Simulation summary

At the r²SCAN level, Bi_As substitutional defect at a 90° Shockley partial with Ga core in AsGa [F-43m] (Burgers vector 1/6⟨112⟩, line along ⟨110⟩, glide plane (111), core structure: glide set, with the double-period reconstruction, one defect per 16.0 Å of line) (remark: this method missed its lab check in Si) shows a binding energy to the dislocation (positive = attractive) at a Fermi level 0.21 eV above the VBM of 0.80 eV and a binding energy to the dislocation (positive = attractive) at a Fermi level 0.82 eV above the VBM of 0.59 eV.
At the r²SCAN level, the superlattice extrinsic stacking fault (SESF) on (111) in Cu3Pt [Pm-3m] (displacement vector 1/3[-1-12] on each of two successive planes) (remark: rough) shows a normal displacement across the fault (positive for expansion) of -0.04 Å.
According to transition-state theory on rev-vdW-DF2//r²SCAN+rVV10, the reaction N-H* + Mo(NtBu)2(NMe2)2 → N-Mo(NtBu)2(NMe2)* + HNMe2 (Mo(NtBu)2(NMe2)2 = bis(tert-butylimido)bis(dimethylamido)molybdenum) on non-crystalline Si3N4 with 4.3 surface NH2 and 4.3 surface NH per square nanometer (2.33 nm² surface unit cell, gas-phase pressure of 10 Pa) (remark: this method missed its lab check on sticking probabilities; its edge-sharing tetrahedra may be unusually reactive; one patch of a glass that a learned potential made; the slab has a lower form) has a log10 of the net turnover frequency in s⁻¹ at 150 °C, neglecting competing reactions of -2.8, a log10 of the net turnover frequency in s⁻¹ at 250 °C, neglecting competing reactions of -3.2, a log10 of the net turnover frequency in s⁻¹ at 350 °C, neglecting competing reactions of -3.5 and a log10 of the net turnover frequency in s⁻¹ at 450 °C, neglecting competing reactions of -3.7.
According to HSE06 on r²SCAN+rVV10 geometries, Ce-substituted polar orthorhombic ZrO2 (12.5% of cation sites) with plane-by-plane dopant filling of adjacent cation planes normal to the Pca2_1 c axis (stress-free Zr28Ce4O64 supercell, lowest-barrier unconstrained polarization reversal pathway found in 32 f.u.) (remark: not checked against measurements; its saddle is one of uniform reversal) has a ΔE_sw (switching barrier) of 17.3 meV per formula unit.
According to LDA, charge-compensated Ga-doped tetragonal ZrO2 (P42/nmc) with Ga on 12.5% of cation sites and vacancies on 3.12% of O sites (ε_xx = ε_yy = 0% referred to the polar phase's (001) plane, this phase's own lowest-energy orientation, one SQS realization, Zr28Ga4O62) (remark: the same calculation in r2SCAN+rVV10 missed its lab check; the tetragonal cell is distorted, and is tetragonal only on average) has an orientationally averaged static dielectric constant, clamped cell of 31.4, an out-of-plane static dielectric constant (constant strain, c axis in plane) of 33.9, a lowest principal clamped static permittivity ε^S of 24.2, an intermediate principal static κ at fixed strain of 33.2 and an ε_max^S (static, largest principal value) of 36.8.
According to r²SCAN, a Zn atom (bonded to 4 O; 3.86 Å from the defect) at an O vacancy holding one H (charge +1; as H on metal; the missing O was bonded to 3 Ga; nearest metals Ga at 1.9 Å, Ga at 2.3 Å, Ga at 2.3 Å, Zn at 2.5 Å and Ga at 3.4 Å) in a-In–Ga–Zn–O with cation ratio In:Ga:Zn = 1:2:1 (remark: not checked against measurements; a learned potential made the glass; without the cell's charged background, about 0.2 eV higher per unit of positive charge; with the core hole its sign may differ) has a Zn 1s BE shift (initial state only) vs. mean Zn BE of the defect-free film of -0.21 eV and an initial-state Zn 1s core-level shift (CLS) from the same atom's binding energy in the pristine structure of -0.02 eV.
According to r²SCAN ΔSCF on r²SCAN+rVV10 geometries, an Al atom (bonded to O and 2 C, and to 2 Rh of the surface) of intact adsorbed AlMe2(OiPr) on bare Rh(111) slab (θ = 1.01 nm⁻²) (remark: not checked against measurements; partly dissociated, with a bond stretched by over 18%; at best metastable, as a reacted form is lower) has a core-level Al 2p3/2 binding-energy shift (relative to Al bonded to O and 2 C in gaseous AlMe2(OiPr), after adding the adsorbate-free surface's work function) of -1.52 eV, an initial-state part of the Al 2p3/2 shift (relative to Al bonded to O and 2 C in gaseous AlMe2(OiPr), after adding the adsorbate-free surface's work function) of 1.31 eV and a final-state (screening) part of the Al 2p3/2 shift (relative to Al bonded to O and 2 C in gaseous AlMe2(OiPr), after adding the adsorbate-free surface's work function) of -2.83 eV.
At the PBEsol ΔSCF on r²SCAN+rVV10 geometries level, a Si atom (in ISi; bonded to I, and to 3 Cu of the surface) of reacted SiI4 (split into ISi (on Cu) and 3 × I (on Cu)) on bare Cu(111) (coverage 1.14 per nm²) (remark: not checked against measurements; other products may be lower) shows a XPS chemical shift of Si 2p3/2 vs. Si bonded to 4 I in SiI4(g) (adsorbate-free surface work function added) of -4.18 eV.
According to r²SCAN-D4/SMD//B3LYP-D4, aqueous acid attack by H3O⁺ on cluster-modeled SiBN (Si(NH2)3-NHBH2) with hydrolytic Si-N bond rupture (with 3 extra explicit water molecules and 1 M etchant, via an associative route) (remark: this method missed its lab check; the change with temperature is unreliable; probably overstates the barrier, as another protonated group would leave first; ωB97M-V's Si-N barriers are far below those from measured etch rates) has a log10 k (Eyring, per bond, k in s⁻¹, 80 °C, 1 M etchant) of -3.1 and a log10 k (Eyring, per bond, k in s⁻¹, 160 °C, 1 M etchant) of -0.2.
At the r²SCAN-D4//ωB97X-D3(BJ) level, the reaction Sn(OH)4(g) → Sn(OH)3(g) + OH(g) (remark: not checked against measurements) shows a bond dissociation energy (BDE) at 0 K of 3.56 eV.
At the scalar-relativistic ωB97M-V level, an isolated Te⁰–Os⁰ atom pair (most stable electronic state found within the spin-unrestricted approach) (remark: unlike r2SCAN's) shows a net unpaired electron count at an internuclear distance of 0.6 Å of 2 and a net unpaired electron count at an internuclear distance of 2 Å of 4.
According to rev-vdW-DF2, outward C diffusion at PtSi(011) (Si-terminated) (axes b < a < c, 1.3 C atoms/nm², from its most stable site up to 2.37 Å deep to that on the surface) (remark: not checked against measurements; a host atom moved far off its site; the saddle leads to a state with a displaced host atom) has a zero-point-exclusive overall barrier height of 0.59 eV, a shift in activation energy due to zero-point vibrations of -0.04 eV and an attempt frequency ν_0 (T = 300 °C) of 9.1e+12 s⁻¹.